Crystal & Space group & Functional & Formation energy from the elements [eV/atom] \\
\hline
Ti₅TaRu₆ & Cmmm & PET-OMat-S (machine-learned potential) & -0.69 \\